Calculated properties

transition-state theory on r2SCAN+rVV10 predicts that the reaction O-H* + Hf(MeCp)2Me(OMe) → O-Hf(MeCp)2(OMe)* + CH4 (Hf(MeCp)2Me(OMe) = methoxo(methyl)bis(methylcyclopentadienyl)hafnium) at a full inhibitor layer of butylphosphonic acid (bound by BuPO3H2 + OH* → PC4H10O3* + H2O; 3.4 per nm²), less one molecule per cell, on a-SiO2 (4.1 OH/nm²) (1.45 nm² cell, gas at 10 Pa) (remark: not checked against measurements; a spectator ligand has slipped on or left its metal; one patch of a glass that a learned potential made; the slab has a lower form; with estimated vibrations) has a log10 of the net rate per site in s⁻¹ at 150 °C, ignoring competing reactions of -10.2, a log10 of the net rate per site in s⁻¹ at 250 °C, ignoring competing reactions of -9.0 and a log10 of the net rate per site in s⁻¹ at 350 °C, ignoring competing reactions of -8.1.